First-principles data

According to r2SCAN meta-GGA, Sr2AgAsTe in P63/mmc has an ε<sub>∞</sub> (r2SCAN) of 9.04.
At the r2SCAN meta-GGA level, pyrite-type ZnS<sub>2</sub> shows an ε<sub>∞</sub> (r2SCAN) of 7.52.
According to r2SCAN meta-GGA, hexagonal Mg<sub>3</sub>BN<sub>3</sub> has an ε<sub>∞</sub> (r2SCAN) of 3.83.
At the r2SCAN meta-GGA level, GeOsSe in P2<sub>1</sub>/c shows an ε<sub>∞</sub> (r2SCAN) of 17.75.
According to r2SCAN meta-GGA, Cd3ZnTe4 in I-42m has an ε<sub>∞</sub> (r2SCAN) of 7.61.
At the r2SCAN meta-GGA level, BeAl2Si34C36 in Cm shows an ε<sub>∞</sub> (r2SCAN) of 6.67.
According to r2SCAN meta-GGA, GeMoSi<sub>2</sub>Te<sub>3</sub>O<sub>2</sub>F<sub>16</sub> in C2 has an ε<sub>∞</sub> (r2SCAN) of 3.03.
At the r2SCAN meta-GGA level, LiBiSe<sub>2</sub> in R-3m shows an ε<sub>∞</sub> (r2SCAN) of 10.75.
According to r2SCAN meta-GGA, ScSBr in Pmmn has an ε<sub>∞</sub> (r2SCAN) of 5.19.
According to r2SCAN meta-GGA, Zn23Be2S24 in Cm has an ε<sub>∞</sub> (r2SCAN) of 5.67.
At the r2SCAN meta-GGA level, NaHoSe<sub>2</sub> in R-3m shows an ε<sub>∞</sub> (r2SCAN) of 5.47.
According to r2SCAN meta-GGA, BaCu<sub>2</sub>Te<sub>2</sub> in Pnma has an ε<sub>∞</sub> (r2SCAN) of 10.45.
According to r2SCAN meta-GGA, Nd3BeAlS7 in P63 has an ε<sub>∞</sub> (r2SCAN) of 6.37.
According to r2SCAN meta-GGA, LiCu<sub>5</sub>Mg<sub>3</sub>Zn<sub>4</sub>Al<sub>4</sub>Se<sub>16</sub> in P1 has an ε<sub>∞</sub> (r2SCAN) of 6.36.
According to r2SCAN meta-GGA, ordered Ba<sub>0.5</sub>Ca<sub>0.5</sub>Be<sub>2</sub>N<sub>2</sub> in P4/nbm has an ε<sub>∞</sub> (r2SCAN) of 5.00.
According to r2SCAN meta-GGA, Mg5PtV12O36 in P-1 has an ε<sub>∞</sub> (r2SCAN) of 5.42.
At the r2SCAN meta-GGA level, NbVO5 in Pnma shows an ε<sub>∞</sub> (r2SCAN) of 4.89.
According to r2SCAN meta-GGA, InGeAsO<sub>6</sub> in P312 has an ε<sub>∞</sub> (r2SCAN) of 3.92.
According to r2SCAN meta-GGA, Na<sub>2</sub>TiTeO<sub>6</sub> in R3 has an ε<sub>∞</sub> (r2SCAN) of 3.58.
According to r2SCAN meta-GGA, Zn<sub>3</sub>Se<sub>2</sub>S in P3m1 has an ε<sub>∞</sub> (r2SCAN) of 6.07.
According to r2SCAN meta-GGA, wadeite-type Rb<sub>2</sub>TiSi<sub>3</sub>O<sub>9</sub> has an ε<sub>∞</sub> (r2SCAN) of 3.05.
According to r2SCAN meta-GGA, AgTeO<sub>3</sub> in P2<sub>1</sub>/m has an ε<sub>∞</sub> (r2SCAN) of 5.05.
At the r2SCAN meta-GGA level, LiCu<sub>2</sub>TaSe<sub>4</sub> in P-42m shows an ε<sub>∞</sub> (r2SCAN) of 5.16.
At the r2SCAN meta-GGA level, SrCuScS<sub>3</sub> in Cmcm shows an ε<sub>∞</sub> (r2SCAN) of 6.82.